With r2SCAN, we obtain for interstitial H in amorphous InGaZnO4 of low density (5.24 g/cm³) (charge +1, as a hydroxyl whose O is bonded to In at 2.14 Å, In at 2.17 Å, with the next O 2.72 Å from H) (remark: a learned potential made the glass; this method's wavenumbers just missed their lab check) an ω(O-H), harmonic stretch of 3748 cm⁻¹, an O-H bond length of 0.967 Å and a Bader charge of H of 0.57 e.
Calculations on interstitial H in non-crystalline Ga-Zn oxide of metal ratio Ga:Zn = 1:5 (charge +1, hydroxyl O bonded to Zn at 2.06 and 2.14 Å and Ga at 2.15 Å, next O at 2.86 Å from H) with r2SCAN (remark: a learned potential made the glass; this method's wavenumbers just missed their lab check) yield an ω(O-H), harmonic stretch of 3696 cm⁻¹, an O-H bond length of 0.970 Å and a Bader charge of H of 0.57 e.
With r2SCAN, we obtain for hydrogen interstitial defect in amorphous In-Ga-Zn oxide of metal composition In:Ga:Zn = 1:4:1 (charge -1, hydroxyl O bonded to Ga at 2.03 and 2.06 Å and In at 2.49 Å, next O at 1.9 Å from H) (remark: a learned potential made the glass; this method's wavenumbers just missed their lab check) an ω(O-H), harmonic stretch of 3374 cm⁻¹, an O-H bond length of 0.983 Å and a Bader charge of H of 0.60 e.
Calculations on interstitial H in amorphous In-Ga-Zn oxide (In:Ga:Zn = 2:1:1) (charge +1, as a hydroxyl whose O is bonded to Ga at 1.94 Å, Zn at 2.19 Å, Zn at 2.31 Å, with the next O 2.35 Å from H) with r2SCAN (remark: a learned potential made the glass; this method's wavenumbers just missed their lab check) yield an ω(O-H), harmonic stretch of 3633 cm⁻¹, an O-H bond length of 0.973 Å and a Bader charge of H of 0.60 e.
Calculations on interstitial H in amorphous In-Ga-Zn oxide (In:Ga:Zn = 3:2:1) (charge +1, as a hydroxyl whose O is bonded to Ga at 1.93 Å, In at 2.33 Å, In at 2.60 Å, with the next O 2.23 Å from H) with r2SCAN (remark: a learned potential made the glass; this method's wavenumbers just missed their lab check) yield an ω(O-H), harmonic stretch of 3623 cm⁻¹, an O-H bond length of 0.973 Å and a Bader charge of H of 0.59 e.
With r2SCAN, we obtain for interstitial H in non-crystalline In-Zn oxide of metal ratio In:Zn = 1:5 (q = -1, hydroxyl site: O coordinated by Zn (1.96 Å), Zn (1.97 Å), next O 2.44 Å away from H) (remark: a learned potential made the glass; this method's wavenumbers just missed their lab check) an ω(O-H), harmonic stretch of 3704 cm⁻¹, an O-H bond length of 0.967 Å and a Bader charge of H of 0.55 e.
Calculations on hydrogen interstitial defect in amorphous In-Ga-Zn oxide of metal composition In:Ga:Zn = 1:2:1 (q = +1, hydroxyl with O–Ga = 1.85 Å and O–In = 2.11 Å, next O at 1.57 Å from H) with r2SCAN (remark: a learned potential made the glass; this method's wavenumbers just missed their lab check) yield an ω(O-H), harmonic stretch of 2943 cm⁻¹, an O-H bond length of 1.003 Å and a Bader charge of H of 0.65 e.
Calculations on interstitial H in non-crystalline In-Ga oxide of metal ratio In:Ga = 1:5 (q = -1, hydroxyl with O–Ga = 1.94 Å and O–In = 2.18 Å, next O at 2.31 Å from H) with r2SCAN (remark: a learned potential made the glass; this method's wavenumbers just missed their lab check) yield an ω(O-H), harmonic stretch of 3756 cm⁻¹, an O-H bond length of 0.965 Å and a Bader charge of H of 0.57 e.
Calculations on interstitial H in non-crystalline In-Ga oxide of metal ratio In:Ga = 2:1 (q = -1, hydroxyl with O–Ga = 1.83 Å and O–In = 2.16 Å, next O at 2.02 Å from H) with r2SCAN (remark: a learned potential made the glass; this method's wavenumbers just missed their lab check) yield an ω(O-H), harmonic stretch of 3484 cm⁻¹, an O-H bond length of 0.979 Å and a Bader charge of H of 0.62 e.
Calculations on hydrogen interstitial defect in amorphous In-Ga-Zn oxide of metal composition In:Ga:Zn = 10:1:1 (+1 charge, hydroxyl H on an O linked to In at 2.23, 2.35, 2.41 Å, next O at 2.29 Å from H) with r2SCAN (remark: a learned potential made the glass; this method's wavenumbers just missed their lab check) yield an ω(O-H), harmonic stretch of 3636 cm⁻¹, an O-H bond length of 0.971 Å and a Bader charge of H of 0.56 e.
With r2SCAN, we obtain for interstitial H in non-crystalline Ga-Zn oxide of metal ratio Ga:Zn = 1:2 (q = +1, hydroxyl with O–Ga = 1.88 Å and O–Zn = 1.99 Å, next O at 1.73 Å from H) (remark: a learned potential made the glass; this method's wavenumbers just missed their lab check) an ω(O-H), harmonic stretch of 3245 cm⁻¹, an O-H bond length of 0.989 Å and a Bader charge of H of 0.62 e.
With r2SCAN, we obtain for interstitial H in non-crystalline In-Zn oxide of metal ratio In:Zn = 2:1 (charge +1, hydroxyl O bonded to Zn at 2.02 and 2.13 Å and In at 2.24 Å, next O at 1.8 Å from H) (remark: a learned potential made the glass; this method's wavenumbers just missed their lab check) an ω(O-H), harmonic stretch of 3384 cm⁻¹, an O-H bond length of 0.982 Å and a Bader charge of H of 0.59 e.
With r2SCAN, we obtain for interstitial H in non-crystalline In-Ga oxide of metal ratio In:Ga = 3:1 (q = +1, hydroxyl site: O coordinated by In (2.08 Å), In (2.19 Å), next O 2.4 Å away from H) (remark: a learned potential made the glass; this method's wavenumbers just missed their lab check) an ω(O-H), harmonic stretch of 3669 cm⁻¹, an O-H bond length of 0.970 Å and a Bader charge of H of 0.58 e.
With r2SCAN, we obtain for hydrogen interstitial defect in amorphous In-Ga-Zn oxide of metal composition In:Ga:Zn = 4:1:1 (q = +1, hydroxyl site: O coordinated by In (2.11 Å), In (2.15 Å), next O 1.75 Å away from H) (remark: a learned potential made the glass; this method's wavenumbers just missed their lab check) an ω(O-H), harmonic stretch of 3212 cm⁻¹, an O-H bond length of 0.990 Å and a Bader charge of H of 0.62 e.
Calculations on interstitial H in amorphous Ga2O3 (charge -1, as a hydroxyl whose O is bonded to Ga at 1.89 Å, Ga at 1.95 Å, with the next O 2.04 Å from H) with r2SCAN (remark: a learned potential made the glass; this method's wavenumbers just missed their lab check) yield an ω(O-H), harmonic stretch of 3561 cm⁻¹, an O-H bond length of 0.974 Å and a Bader charge of H of 0.62 e.
With r2SCAN, we obtain for interstitial H in amorphous In-Ga-Sn-Zn oxide (In:Ga:Sn:Zn = 2:1:1:2) (charge +1, as a hydroxyl whose O is bonded to Zn at 2.00 Å, Zn at 2.10 Å, Zn at 2.18 Å, with the next O 1.8 Å from H) (remark: a learned potential made the glass; this method's wavenumbers just missed their lab check) an ω(O-H), harmonic stretch of 3288 cm⁻¹, an O-H bond length of 0.988 Å and a Bader charge of H of 0.61 e.
Calculations on hydrogen interstitial defect in amorphous In-Ga-Zn oxide of metal composition In:Ga:Zn = 1:3:2 (q = -1, hydroxyl with O–Zn = 2.00 Å and O–In = 2.26 Å, next O at 2.18 Å from H) with r2SCAN (remark: a learned potential made the glass; this method's wavenumbers just missed their lab check) yield an ω(O-H), harmonic stretch of 3722 cm⁻¹, an O-H bond length of 0.965 Å and a Bader charge of H of 0.55 e.
With r2SCAN, we obtain for interstitial H in amorphous In-Ga-Zn oxide (In:Ga:Zn = 2:1:3) (charge +1, as a hydroxyl whose O is bonded to Ga at 1.91 Å, Zn at 2.23 Å, In at 2.30 Å, with the next O 1.62 Å from H) (remark: a learned potential made the glass; this method's wavenumbers just missed their lab check) an ω(O-H), harmonic stretch of 2838 cm⁻¹, an O-H bond length of 1.012 Å and a Bader charge of H of 0.63 e.
Calculations on interstitial H in non-crystalline Ga-Zn oxide of metal ratio Ga:Zn = 2:1 (+1 charge, hydroxyl H on an O linked to Zn at 1.91, 1.95, 2.07 Å, next O at 1.59 Å from H) with r2SCAN (remark: a learned potential made the glass; this method's wavenumbers just missed their lab check) yield an ω(O-H), harmonic stretch of 2752 cm⁻¹, an O-H bond length of 1.017 Å and a Bader charge of H of 0.63 e.
Calculations on interstitial H in non-crystalline In-Zn oxide of metal ratio In:Zn = 1:2 (q = -1, hydroxyl with O–Zn = 2.03 Å and O–In = 2.20 Å, next O at 1.76 Å from H) with r2SCAN (remark: a learned potential made the glass; this method's wavenumbers just missed their lab check) yield an ω(O-H), harmonic stretch of 3283 cm⁻¹, an O-H bond length of 0.985 Å and a Bader charge of H of 0.59 e.
Calculations on interstitial H in non-crystalline In-Zn oxide of metal ratio In:Zn = 1:3 (+1 charge, hydroxyl H on an O linked to Zn at 2.03, 2.04, 2.09 Å, next O at 1.65 Å from H) with r2SCAN (remark: a learned potential made the glass; this method's wavenumbers just missed their lab check) yield an ω(O-H), harmonic stretch of 2952 cm⁻¹, an O-H bond length of 1.003 Å and a Bader charge of H of 0.60 e.
With r2SCAN, we obtain for interstitial H in amorphous In-Ga oxide (In:Ga = 1:2) (charge +1, as a hydroxyl whose O is bonded to Ga at 1.91 Å, Ga at 2.07 Å, In at 2.31 Å, with the next O 1.65 Å from H) (remark: a learned potential made the glass; this method's wavenumbers just missed their lab check) an ω(O-H), harmonic stretch of 2949 cm⁻¹, an O-H bond length of 1.003 Å and a Bader charge of H of 0.62 e.
Calculations on hydrogen interstitial defect in amorphous In-Ga-Zn oxide of metal composition In:Ga:Zn = 2:2:1 (charge -1, hydroxyl O bonded to Zn at 2.07 Å and In at 2.27 and 2.27 Å, next O at 1.9 Å from H) with r2SCAN (remark: a learned potential made the glass; this method's wavenumbers just missed their lab check) yield an ω(O-H), harmonic stretch of 3491 cm⁻¹, an O-H bond length of 0.977 Å and a Bader charge of H of 0.60 e.
With r2SCAN, we obtain for interstitial H in non-crystalline In-W oxide of metal ratio In:W = 5:1 (charge +1, hydroxyl O bonded to In at 2.13 and 2.23 Å and W at 2.33 Å, next O at 2.03 Å from H) (remark: a learned potential made the glass; this method's wavenumbers just missed their lab check) an ω(O-H), harmonic stretch of 3588 cm⁻¹, an O-H bond length of 0.975 Å and a Bader charge of H of 0.62 e.